| crystal | case | theory | remark | enthalpy minus the summed enthalpies of the isolated reactants, all at 298 K [kJ mol⁻¹] |
|---|---|---|---|---|
| product-side complex on the gas-phase ligand-exchange pathway from SnCl2 + Zn(C2H5)2 to Sn(C2H5)Cl + Zn(C2H5)Cl | singlet | PBE0-D3(BJ)//ωB97X-D3(BJ) | not checked against measurements | -114.3 |
| reactant complex of the gas-phase oxidative addition Mo(CH2CHCH2)Cp(CO) + H2O → MoH(CH2CHCH2)Cp(OH)(CO) | singlet | r²SCAN-D4//ωB97X-D3(BJ) | not checked against measurements | -79.6 |
| product complex of the gas-phase ligand exchange Al(N(CH3)2)3 + BH3 → AlH(N(CH3)2)2 + BH2N(CH3)2 | singlet | r²SCAN-D4//ωB97X-D3(BJ) | not checked against measurements | -244.8 |
| product complex of the gas-phase reaction Hf(CH3O)(MeCp)2(CH3) + cyclo[NHSiH2NHSiH2] → Hf(cyclo[NSiH2NHSiH2])(MeCp)2(CH3) + CH3OH | singlet; second reactant: a molecular model of a silazane ring of two Si; surface modeled: silicon nitride | ωB97M-V//ωB97X-D3(BJ) | not checked against measurements; a structure keeps a stray imaginary mode | -0.1 |
| product complex of the gas-phase ligand exchange NbF5 + Al(N(CH3)2)3 → Nb(N(CH3)2)F4 + Al(N(CH3)2)2F | singlet | ωB97M-V//ωB97X-D3(BJ) | not checked against measurements | -241.4 |
| reactant complex for the gas-phase reaction of MoOCl4 with Si(NH2)(OSiH3)3 to form Mo(OSi(OSiH3)3)(NH2)Cl4 | singlet; second reactant: a molecular model of an amino group on oxide; surface modeled: silicon oxynitride | PW6B95-D3(BJ)//ωB97X-D3(BJ) | not checked against measurements | -66.7 |
| gas-phase NbBr5 + SiH3 abstraction product complex before separation into NbBr4 and SiH3Br | doublet | ωB97M-V//ωB97X-D3(BJ) | not checked against measurements | -224.1 |
| intermediate formed when MoOF4 undergoes gas-phase ligand exchange with Al(CH3)2Cl to yield MoOClF3 and Al(CH3)2F | singlet, with both the old and the new bonds | PBE0-D3(BJ)//ωB97X-D3(BJ) | not checked against measurements | -95.3 |
| the product complex of the gas-phase oxygen transfer Ru(C6H6) + N2O → RuO(C6H6) + N2 | triplet | PBE0-D3(BJ)//ωB97X-D3(BJ) (ωB97X-V for some structures) | not checked against measurements | -276.3 |
| reactant complex of the gas-phase oxidative addition Rh(C2H4)(acac) + H2O → RhH(C2H4)(acac)(OH) | singlet; acac: acetylacetonate | PW6B95-D3(BJ)//ωB97X-D3(BJ) | not checked against measurements | -87.1 |
| reactant complex of the gas-phase reaction Ru(C2H5)Cp(CO) + Si(OOH)(OSiH3)3 → RuH(OOSi(OSiH3)3)(C2H5)Cp(CO) | singlet; second reactant: a molecular model of a hydroperoxide; surface modeled: silica | r²SCAN-D4//ωB97X-D3(BJ) | not checked against measurements | -47.9 |
| the product complex of the gas-phase ligand exchange GaF3 + SiH2Cl2 → GaClF2 + SiH2ClF | singlet | r²SCAN-D4//ωB97X-D3(BJ) | not checked against measurements | -132.4 |
| the product complex of the gas-phase silylation Cu(dmap)2 + SiH4 → Cu(SiH3)(dmap) + Hdmap | doublet; Hdmap: 1-dimethylamino-2-propanol, dmap: 1-dimethylamino-2-propoxide | PW6B95-D3(BJ)//ωB97X-D3(BJ) | not checked against measurements | 16.4 |
| the reactant complex of the gas-phase protolysis NbF5 + (CH3)3CNH2 → Nb((CH3)3CNH)F4 + HF | singlet | PBE0-D3(BJ)//ωB97X-D3(BJ) | not checked against measurements | -125.2 |
| the product complex of the gas-phase reaction HfCpCl3 + SiH(OSiH3)3 → HfHCpCl2 + SiCl(OSiH3)3 | singlet; second reactant: a molecular model of a hydride; surface modeled: silica | PBE0-D3(BJ)//ωB97X-D3(BJ) | not checked against measurements | 42.4 |
| reactant complex of the gas-phase abstraction Ni(dmap)2 + H → Ni(CH3N(CH3)CHCH(CH3)O)(dmap) + H2 | doublet; dmap: 1-dimethylamino-2-propoxide | PW6B95-D3(BJ)//ωB97X-D3(BJ) | not checked against measurements | -79.6 |
| pre-reaction complex for the gas-phase abstraction reaction MoOF4 + SiH3 → MoOF3 + SiH3F | doublet | PW6B95-D3(BJ)//ωB97X-D3(BJ) | not checked against measurements | -19.9 |
| gas-phase Rh(CH2CHCH2)(CO)2···Zn(C2H5)2 adduct formed prior to ligand exchange to Rh(C2H5)(CO)2 and Zn(CH2CHCH2)(C2H5) | singlet | PBE0-D3(BJ)//ωB97X-D3(BJ) | not checked against measurements | -30.1 |
| Si(OCH3)3(CH2CH2CH3)···Si(O)(OSiH3)3 reactant complex on the gas-phase pathway to Si(OCH3)3(CHCH2CH3) + Si(OH)(OSiH3)3 | doublet; second reactant: a molecular model of a non-bridging oxygen, which is an Si-O radical; surface modeled: silica | PW6B95-D3(BJ)//ωB97X-D3(BJ) | not checked against measurements | -50.7 |
| an intermediate of the gas-phase ligand exchange HfCl4 + BH3 → HfHCl3 + BH2Cl | singlet, with both the old and the new bonds | ωB97M-V//ωB97X-D3(BJ) | not checked against measurements | -72.8 |
| reactant complex of the gas-phase reaction Hf(N(CH3)2)3Cp + HOSiH2OSiH2OH → Hf(OSiH2OSiH2OH)(N(CH3)2)3 + CpH | singlet; path: proton relay through the neighboring OH; second reactant: a molecular model of a pair of neighbouring silanols; surface modeled: silica | ωB97M-V//ωB97X-D3(BJ) | not checked against measurements | -84.1 |
| the reactant complex of the gas-phase oxidative addition IrCl3 + NH3 → IrH(NH2)Cl3 | triplet | ωB97M-V//ωB97X-D3(BJ) | not checked against measurements; strong spin-orbit coupling is left out | -175.2 |
| product-side complex on the gas-phase ligand-exchange pathway from Ga(CH3)3 + AlH(CH3)2 to GaH(CH3)2 + Al(CH3)3 | singlet | r²SCAN-D4//ωB97X-D3(BJ) | not checked against measurements | -111.3 |
| product-side complex on the gas-phase ligand-exchange pathway from RuOF4 + Al(CH3)3 to RuO(CH3)F3 + Al(CH3)2F | singlet | ωB97M-V//ωB97X-D3(BJ) | not checked against measurements | -344.1 |